DFT results

* ScBiO2Te (I4mm, no. 107): GW (G0W0@PBE) calculated band-gap energy 1.51 eV
* LiOH (anhydrous lithium hydroxide) (P2_1/m, no. 11): GW (G0W0@PBEsol) calculated band-gap energy 7.40 eV
* Hf4Co7Ge6 (Im-3m, no. 229), +3% shear strain between [110] and [001]: DFT (PBEsol) calculated band-gap energy 0.00 eV
* GaAlN2O8 (C2, no. 5), +1.6% biaxial strain in the (001) plane, other dimensions held: DFT (PBE) calculated band-gap energy 4.12 eV
* CrMo3O12 (Pm, no. 6), on the lattice of WMo3O12: rev-vdW-DF2 (remark: doubtful) calculated band-gap energy 0.80 eV
* hexagonal germanium(IV) oxide: GW (G0W0@PBEsol) calculated band-gap energy 5.97 eV [experiment: band gap = 6.6 eV (hexagonal, quartz type)]
* Li2TaNbO6 (R-3, no. 148), -3.6% uniaxial strain along [0001]: GW (G0W0@PBE) calculated band-gap energy 4.14 eV
* GeSi2 (I-4m2, no. 119): GW (G0W0@PBE) calculated band-gap energy 1.01 eV
* Ag2PdSn (Pm, no. 6): DFT-LDA calculated band-gap energy 0.00 eV
* CoAg (Pmm2, no. 25), on the lattice of CoCu: DFT (PBE) calculated band-gap energy 0.00 eV
* cubic perovskite CsCaF3 (Pm-3m), -1% biaxial strain in the (001) plane: PBE0@PBE calculated band-gap energy 10.31 eV
* tetragonal strontium tungsten oxide, at 6 GPa: HSE06 hybrid DFT calculated band-gap energy 5.84 eV